Calculated properties

Crystal	Symmetry	Case	Method	Remark	Surface formation energy [J m-2]
ordered Mg₀.₂Cd₀.₈O (100) surface	I-4	15.7 Å slab	DFT (r2SCAN)	doubtful: it includes the strain energy of another functional's geometry	1.63
intermetallic Ti₂WCu₄Al (010) surface	P2₁/m	6.7 Å slab	AM05	doubtful: it includes the strain energy of another functional's geometry	2.34
Mg5Sc4	I4/mmm	(101) surface, 8.4 Å film	MACE-MPA-0 (machine-learned potential)	-	1.07
hexagonal B₂Ti (10-11) surface	-	10.1 Å slab	HSE12s	doubtful: it includes the strain energy of another functional's geometry	3.46
HgSSeZn (11-20) surface	R3m	8.1 Å slab	PET-OMAD-S (machine-learned potential)	-	0.19
CuFe₂S₃ (copper iron sulfide)	Pnma	(010) surface plane, 9.6 Å slab	DFT (LDA)	doubtful: it includes the strain energy of another functional's geometry	1.04
intermetallic MoPt (101) surface	P4/mmm	6.8 Å slab	BEEF-vdW	-	2.25
ScZnIn	P-62m	(10-10) surface, 19.7 Å film	r2SCAN+SOC	doubtful: it includes the strain energy of another functional's geometry	1.20
Fr₂NaAlCl₆ (francium sodium aluminum chloride)	Fm-3m	(110) surface plane, 14.6 Å slab	hybrid DFT (HSE06)	-	0.20
AsP₅Y₆ (010) surface	C2/m	11.9 Å slab	DFT-PBEsol	-	1.65
Pb₂CdSe₃ (lead cadmium selenide)	P-3m1	(10-10) surface plane, 7.3 Å slab	vdW-DF-C09	doubtful: it includes the strain energy of another functional's geometry	0.63
CoCr₂Se₄ (cobalt chromium selenide)	C2/m	(110) surface plane, 6.8 Å slab	DFT (r2SCAN)	-	0.74
TaNb₂Ge₂ (tantalum niobium germanide)	P4/mbm	(100) surface plane, 10.2 Å slab	hybrid DFT (HSE06)	doubtful: it includes the strain energy of another functional's geometry	2.28
intermetallic LaIrIn₂ (010) surface	Cmcm	5.1 Å slab	BEEF-vdW	doubtful: it includes the strain energy of another functional's geometry	0.88
Sc4CoNi3	P4/mmm	(110) surface, 8.8 Å film	DFT-PBEsol	-	1.53
Ag₂S₃Si (100) surface	Cmc2₁	5.7 Å slab	DFT-PBEsol	-	0.21
Ni2Zr2Ge3	Cmcm	(010) surface, 8.5 Å film	hybrid DFT (HSE06)	doubtful: it includes the strain energy of another functional's geometry	0.99
Ga₂SeSi (110) surface	I-42d	8.0 Å slab	optPBE-vdW	doubtful: it includes the strain energy of another functional's geometry	0.70
BiTeS2O	P4/nmm	(101) surface, 11.3 Å film	DFT (r2SCAN)	-	0.35
intermetallic TiW₂Mn (100) surface	P4/nmm	4.3 Å slab	DFT (r2SCAN)	doubtful	2.63
TiWNi2Si2	P21/m	(010) surface, 7.2 Å film	hybrid DFT (HSE06)	doubtful: it includes the strain energy of another functional's geometry	2.82
intermetallic Y₈RuCu₂ (100) surface	C2/m	8.1 Å slab	SG4	doubtful: it includes the strain energy of another functional's geometry	1.29
SrMn₂F₆ (strontium manganese fluoride)	P-31m	(10-11) surface plane, 7.0 Å slab	hybrid DFT (HSE06)	-	0.41
CuSbSe₃Sn (100) surface	P2₁/m	8.1 Å slab	PBEsol+U	doubtful: it includes the strain energy of another functional's geometry	0.30
intermetallic Ti₃W₄ (100) surface	Fmm2	7.9 Å slab	DFT (r2SCAN)	-	3.01
Sc4Ni5Zn	P4/mmm	(110) surface, 8.8 Å film	DFT-PBEsol	-	1.39
wolframite-type FeMoO4	P2/c	(001) surface, 9.8 Å film	PET-OMat-S (machine-learned potential)	-	0.63
BaCu2Se2	P-3m1	(11-20) surface, 10.4 Å film	DFT (r2SCAN)	-	0.31
CuIn2AsTe2	I-4m2	(100) surface, 4.4 Å film	GAM	doubtful: it includes the strain energy of another functional's geometry	0.22
intermetallic RhPd₅ (100) surface	Cmmm	7.7 Å slab	r2SCAN+D3(BJ)-ATM	-	2.10
ordered GeS₀.₅Te₀.₅ (110) surface	P2₁/m	16.4 Å slab	hybrid DFT (HSE06)	-	0.19
monoclinic HO₂Tb (010) surface	-	3.6 Å slab	PET-OMat-S (machine-learned potential)	-	0.68